Calculated properties

compound & symmetry & functional & result \\
\hline
HfZr$_{2}$Si$_{3}$C$_{6}$ & P31m, trigonal & MACE-MPA-0 (machine-learned potential) & Hill shear modulus 39.78 GPa; aggregate Young's modulus Y (VRH) 110.3 GPa; elastic stiffness coefficient c$_{11}$ 233.0 GPa; elastic stiffness coefficient c$_{12}$ 131.7 GPa; elastic stiffness coefficient c$_{13}$ 122.3 GPa; elastic stiffness coefficient c$_{33}$ 236.3 GPa \\
Zn$_{2}$LaSbO$_{6}$ & R$\bar{3}$, rhombohedral & MACE-MPA-0 (machine-learned potential) & Hill shear modulus 45.68 GPa; aggregate Young's modulus Y (VRH) 122.4 GPa; elastic stiffness coefficient c$_{11}$ 222.7 GPa; elastic stiffness coefficient c$_{12}$ 104.9 GPa; elastic stiffness coefficient c$_{13}$ 83.08 GPa; elastic stiffness coefficient c$_{33}$ 170.7 GPa \\
HfSiC$_{2}$ & R3m, rhombohedral & PET-OMAD-S (machine-learned potential) & Hill shear modulus 54.59 GPa; aggregate Young's modulus Y (VRH) 147.6 GPa; elastic stiffness coefficient c$_{11}$ 285.0 GPa; elastic stiffness coefficient c$_{12}$ 94.32 GPa; elastic stiffness coefficient c$_{13}$ 100.5 GPa; elastic stiffness coefficient c$_{33}$ 334.7 GPa \\
ZrSiN$_{2}$O & Cc, monoclinic & MACE-MPA-0 (machine-learned potential) & Hill shear modulus 38.89 GPa; aggregate Young's modulus Y (VRH) 105.4 GPa; Voigt-Reuss-Hill Poisson ratio ν$_{VRH}$ 0.355; longitudinal sound speed in the polycrystalline material 7.059 km s⁻¹; speed of sound (shear waves, polycrystal) 3.347 km s⁻¹; elastic Debye temperature θ$_{D}$ 448.4 K \\